hybrid DFT (HSE06) gives AlTe2Tl (space group I4/mcm, tetragonal) a smallest HSE06 direct gap between the first and second conduction bands near the band edge (up to 5 eV) of 1.78 eV.
hybrid DFT (HSE06) gives SrZn2O3 (space group Immm) a smallest HSE06 direct gap between the first and second conduction bands near the band edge (up to 5 eV) of 2.97 eV.
hybrid DFT (HSE06) predicts that RhSbTe (space group P2_13, cubic) has a smallest HSE06 direct gap between the first and second conduction bands near the band edge (up to 5 eV) of 0.00 eV and a limited density-of-states mass m_d for electrons with the HSE06 hybrid functional of 2.202 m0.
hybrid DFT (HSE06) predicts that wolframite-type O4ScTa (carriers: electrons) has a smallest HSE06 direct gap between the first and second conduction bands near the band edge (up to 5 eV) of 0.01 eV.
hybrid DFT (HSE06) predicts that tetragonal InTe2Tl (space group I4/mcm, tetragonal) has a smallest HSE06 direct gap between the first and second conduction bands near the band edge (up to 5 eV) of 0.85 eV.
hybrid DFT (HSE06) gives CdSb2F8 (space group C2/c) (carriers: electrons) a smallest HSE06 direct gap between the first and second conduction bands near the band edge (up to 5 eV) of 0.18 eV.
hybrid DFT (HSE06) gives B20 RuGe (space group P213) a smallest HSE06 direct gap between the first and second conduction bands near the band edge (up to 5 eV) of 0.07 eV.
hybrid DFT (HSE06) gives TlSrCl3 (space group Cmcm) a smallest HSE06 direct gap between the first and second conduction bands near the band edge (up to 5 eV) of 0.58 eV.
hybrid DFT (HSE06) predicts that Mo2NbO6 (space group P4_2/mnm, tetragonal) (remark: without spin-orbit coupling) has a smallest HSE06 direct gap between the first and second conduction bands near the band edge (up to 5 eV) of 0.50 eV.
hybrid DFT (HSE06) gives Ga3PSe3 (space group R3m, rhombohedral) a smallest HSE06 direct gap between the first and second conduction bands near the band edge (up to 5 eV) of 0.04 eV and an average effective mass of the heavier carrier (HSE06) of 0.43 m0.
hybrid DFT (HSE06) predicts that AsOSmZn (space group P4/nmm, tetragonal) (remark: without spin-orbit coupling) has a smallest HSE06 direct gap between the first and second conduction bands near the band edge (up to 5 eV) of 0.00 eV.
hybrid DFT (HSE06) predicts that Ca4O5Zn (space group I4, tetragonal) has a smallest HSE06 direct gap between the first and second conduction bands near the band edge (up to 5 eV) of 2.22 eV and an average effective mass of the heavier carrier (HSE06) of 2.818 m0.
hybrid DFT (HSE06) gives Ga4GeSb2Se (space group I-42m, tetragonal) a smallest HSE06 direct gap between the first and second conduction bands near the band edge (up to 5 eV) of 0.97 eV.